| Formula | System | Method | Remark | Result |
|---|---|---|---|---|
| formation of 2 NH2* from N2H4* on Ru(0001) at a precoverage of 2.9 PF3 nm⁻² | cell cross-section 1.02 nm^2 | harmonic transition-state theory on r2SCAN+rVV10//rev-vdW-DF2 | the same calculation in rev-vdW-DF2 missed its lab check on clean surfaces' barriers | log10 of the forward rate constant in s⁻¹ at 200 °C 8.2; log10 of the forward rate constant in s⁻¹ at 300 °C 9.1; log10 of the forward rate constant in s⁻¹ at 400 °C 9.7; log10 of the site-normalized backward rate constant in s⁻¹ at unit coverages, 300 °C -6.0 |
| dissociation of adsorbed HCOOH into adsorbed HCOO and H on PF3-precovered Mo(110) (3.6 PF3 per nm²) | cell cross-section 1.12 nm^2 | harmonic transition-state theory on RPBE//rev-vdW-DF2 | - | log10 of the forward rate constant in s⁻¹ at 200 °C 8.8; log10 of the forward rate constant in s⁻¹ at 300 °C 9.6; log10 of the forward rate constant in s⁻¹ at 400 °C 10.2; log10 of the site-normalized backward rate constant in s⁻¹ at unit coverages, 300 °C -1.4 |
| the reaction SiCl4* → SiCl3* + Cl* on Si-terminated Mo3Si(110) precovered with 5.9 I per nm² | 1.35 nm² cell | harmonic transition-state theory on r2SCAN+rVV10//rev-vdW-DF2 | the same calculation in rev-vdW-DF2 missed its lab check on clean surfaces' barriers; the layer rearranges into a higher form than its reference, and a lower one may exist; DFT didn't follow the whole path; may be too fast, as any rise to the separated fragments isn't counted | log10 of the forward rate constant in s⁻¹ at 200 °C -19.2; log10 of the forward rate constant in s⁻¹ at 300 °C -13.9; log10 of the forward rate constant in s⁻¹ at 400 °C -10.1; log₁₀ of the reaction probability per gas-surface collision at 300 °C, without blocking by the layer -26.9 |
| the reaction PF3* → PF2* + F* on Al/Ru-terminated RuAl(110) | - | harmonic transition-state theory on rev-vdW-DF2 | this method missed its lab check on barriers | log10 of the forward rate constant in s⁻¹ at 200 °C 6.7; log10 of the forward rate constant in s⁻¹ at 300 °C 7.8; log10 of the forward rate constant in s⁻¹ at 400 °C 8.6; log10 of the site-normalized backward rate constant in s⁻¹ at unit coverages, 300 °C 2.9; log10 γ at 300 °C, γ = reaction probability per gas-surface collision 0.0 |
| the reaction Cu(P(CH3)3)* → Cu* + P(CH3)3* on Al/Cu-terminated η2-CuAl(001) (axes b < c < a) | - | harmonic transition-state theory on RPBE//rev-vdW-DF2 | - | log10 of the forward rate constant in s⁻¹ at 200 °C 2.1; log10 of the forward rate constant in s⁻¹ at 300 °C 3.9; log10 of the forward rate constant in s⁻¹ at 400 °C 5.2; log10 of the site-normalized backward rate constant in s⁻¹ at unit coverages, 300 °C 7.6 |
| CH3N(CH3)CH2CHN(CH3)CH3* dissociation to CH3N(CH3)CHCH2* + N(CH3)2* on NiAl(100)-Al | - | harmonic transition-state theory on RPBE//rev-vdW-DF2 | - | log10 of the forward rate constant in s⁻¹ at 200 °C 7.1; log10 of the forward rate constant in s⁻¹ at 300 °C 8.3; log10 of the forward rate constant in s⁻¹ at 400 °C 9.2; log10 of the site-normalized backward rate constant in s⁻¹ at unit coverages, 300 °C -8.0 |
| cyclo[CCHCHCHCH]* + * → cyclo[CCCHCHCH]* + H* on Al-terminated ZrAl3(110) in the D0_23 structure | - | harmonic transition-state theory on rev-vdW-DF2 | this method missed its lab check on barriers | log10 of the forward rate constant in s⁻¹ at 200 °C 3.9; log10 of the forward rate constant in s⁻¹ at 300 °C 5.4; log10 of the forward rate constant in s⁻¹ at 400 °C 6.5; log10 of the site-normalized backward rate constant in s⁻¹ at unit coverages, 300 °C 4.5 |
| reaction Hf(N(CH3)2)2Cp(NH)* + H* → Hf(N(CH3)2)Cp(NH)* + HN(CH3)2* on Hf/N-terminated HfN(100) | - | harmonic transition-state theory on r2SCAN+rVV10//rev-vdW-DF2 | the same calculation in rev-vdW-DF2 missed its lab check on barriers; the barrier may be far too high, as the path may not begin at the reactant's lowest pose | base-10 logarithm of the per-site forward rate constant in s⁻¹ at 200 °C and unit coverages -9.6; base-10 logarithm of the per-site forward rate constant in s⁻¹ at 300 °C and unit coverages -5.7; base-10 logarithm of the per-site forward rate constant in s⁻¹ at 400 °C and unit coverages -2.9; log10 of the site-normalized backward rate constant in s⁻¹ at unit coverages, 300 °C -0.5 |